Boltzmann equation in PET-MAD, on a structure that the potential relaxed and DFT didn't predicts that La4GeAs2I2 [P-3m1] (temperature: 300) has an isotropic average of the lattice thermal conductivity κ_l at room temperature from MLP-based BTE calculations of 2.03 W/(m K), a phonon thermal conductivity in the direction of highest conductivity at room temperature from Boltzmann transport calculations with an ML potential of 2.97 W/(m K), an isotropic average of κ_l at room temperature in the absence of isotopic disorder (MLFF-based Boltzmann transport calculation) of 2.04 W/(m K), a mean relative phonon linewidth at room temperature (BTE, machine-learning potential) of 1.3 %, a κ_C/(κ_P + κ_C) at room temperature (phonon BTE, ML potential) of 3 % and a 4ph share of the total scattering rate of heat-carrying phonons at room temperature (phonon BTE with an ML potential) of 9 %.

PBEsol gives Ca2ZnAl3 [R-3m] a ρ_calc of 3.08 g/cm^3 and an electronic density of states at the Fermi level N(E_F) of 0.54 per eV per atom.

DD-r2SCANH with spin-orbit coupling predicts that La2GeI2 [P-3m1] has a DD-r2SCANH minimum direct gap minus fundamental gap of 0.12 eV.

r2SCAN+rVV10 predicts that CaSbTe2 [P4/mmm] has an E_form of -0.91 eV per atom.